{"compound": "Mg2ZnSn5O8", "space_group": "Pmm2", "system": "In substituting for Mg (site 2 of 2), 1 in 4", "method": "DFT (r2SCAN)", "remark": "doubtful: it includes the strain energy of another functional's geometry", "substitution energy E_sub [eV]": 2.62}
{"compound": "Y2Co3Al", "space_group": "R-3m, rhombohedral", "method": "HSEsol", "calculated energy band gap [eV]": 0.00}
{"compound": "La8SiBi5", "space_group": "I-4, tetragonal", "system": "neutral antisite Si on the Bi sublattice (Si_Bi) (site 2 of 2), pure-element reservoirs, 28-atom supercell", "method": "DFT (r2SCAN)", "E_form [eV]": 0.88}
{"compound": "Pt2MgGa2", "space_group": "Cm, monoclinic", "method": "DFT (r2SCAN)", "electronic DOS in a window of about ±0.4 eV centered on the Fermi energy [states/eV per atom]": 0.320, "energy of mixing ΔE_mix (reference states: Pt2Mg3 and Pt2Ga3, both in space group P-3m1) [meV/atom]": -65.32}
{"compound": "Mg2VI6", "space_group": "C2/m", "system": "sheet, 1 layer", "method": "rVV10", "E_vac − E_CBM [eV]": 3.47}
{"compound": "ScInS3", "space_group": "P21/m", "system": "sheet, 2 layers", "method": "r²SCAN+rVV10", "energy of cleavage [J/m^2]": 0.29}
{"compound": "karrooite (MgTi2O5)", "space_group": "Cmcm", "system": "Te substituting for Mg, 1 in 6", "method": "DFT-PBEsol", "remark": "doubtful: the moment doesn't fit the electron count, so bands are partly filled on this k-mesh", "calculated largest energy gap near the Fermi level [eV]": 2.060, "calculated HOMO-LUMO energy gap ΔEHL [eV]": 0.000, "experimental value": "undoped MgTi2O5 (pseudobrookite, Cmcm): band gap 3.4 eV"}
{"compound": "Cu3Sn2Bi", "space_group": "P63/mmc", "system": "(10-10) surface, 7.3 Å film", "method": "r²SCAN+SOC", "electronic DOS in a window of about ±0.2 eV centered on the Fermi energy [states/eV per atom]": 0.412}
{"compound": "KAcSeTe", "space_group": "R3m, rhombohedral", "method": "DFT-PBEsol", "directional harmonic mean hole mass ⟨1/mh*⟩⁻¹ [mₑ]": 0.521, "G_VRH [GPa]": 16.27, "Hill Young's modulus EH [GPa]": 40.84, "c11 [GPa]": 57.02, "c12 [GPa]": 17.83}
{"compound": "Pd2Cu2Sn(001) surface", "space_group": "C2/m, monoclinic", "system": "film thickness 13.6 Å", "method": "r²SCAN+SOC", "calculated energy band gap [eV]": 0.00}
{"compound": "RhCu7", "space_group": "Fm-3m", "system": "neutral Rh-on-Cu antisite (next to 10 Cu and 2 Rh), 32-atom cell", "method": "hybrid DFT (HSE06)", "electronic DOS in a window of about ±0.4 eV centered on the Fermi energy [states/eV per atom]": 0.324}
{"compound": "UNi4Zn", "space_group": "F-43m, cubic", "system": "Co dopant on a Ni site (Co_Ni), 1/16 substitution", "method": "DFT (LDA)", "electronic DOS in a window of about ±0.4 eV centered on the Fermi energy [states/eV per atom]": 1.222}